| Formula | Symmetry | Case | Functional | Remark | Result |
|---|---|---|---|---|---|
| bare Ru(0001) | - | N atom (bonded to H, and to 3 Ru of the surface) of intact adsorbed NH, coverage 0.99 per nm² | r2SCAN ΔSCF on r2SCAN+rVV10 geometries | not checked against measurements | N 1s chemical shift from nitrogen bonded to 3 H in the free NH3 molecule, vacuum-referenced by adding the adsorbate-free surface's work function -2.85 eV; initial-state contribution to ΔCEBE(N 1s) w.r.t. N bonded to 3 H in an isolated NH3 molecule, with the work function φ of the adsorbate-free slab added 2.50 eV; relaxation contribution to the N 1s chemical shift relative to N bonded to 3 H in the free NH3 molecule, after addition of the adsorbate-free substrate's work function -5.35 eV |
| beta-Si3N4 | P6_3/m | Zr substituting for Si, charge 0, atom: N with 2 Si at 1.68 to 1.69 Å and 1 Zr at 2.00 Å, 2.0 Å from the defect | r2SCAN ΔSCF | such values missed their lab check | N 1s XPS chemical shift vs. the equivalent site in the defect-free crystal -0.83 eV; N 1s BE shift referenced to the mean over N sites in the pristine host -1.13 eV; N 1s initial-state CLS vs. the equivalent site in defect-free bulk -0.60 eV; ΔE_B(N 1s) due to final-state effects (vs. the same site in the pristine host) -0.23 eV |
| 4H-SiC | - | complex of N substituting for C and interstitial O, 4H polytype, charge +1, on the C site with 4 Si at 1.88 to 1.90 Å, atom: N with 4 Si at 1.82 to 2.03 Å and 1 O at 2.25 Å, part of the defect | r2SCAN ΔSCF | such values missed their lab check | N 1s core-level shift with respect to N_C in the +1 charge state -0.33 eV; initial-state N 1s binding-energy shift with respect to the N_C defect with charge +1 -0.43 eV; final-state screening term in ΔE_B(N 1s) relative to N_C(q = +1) 0.10 eV |
| α-cristobalite SiO2(101) surface with 4.9 single silanol groups per nm² | - | N atom (in C10H31N5Ta; bonded to 2 C and Ta; one of 4 alike) of reacted Ta(NMe2)5 (turned into C10H31N5Ta (with H from the slab, on O)), coverage 0.61 × 10¹⁴ cm⁻² | PBEsol ΔSCF on r2SCAN+rVV10 geometries | not checked against measurements; other products may be lower | core-level N 1s binding-energy shift (relative to N bonded to 2 C and Ta in gaseous Ta(NMe2)5, the mean over its unlike such atoms) 0.33 eV |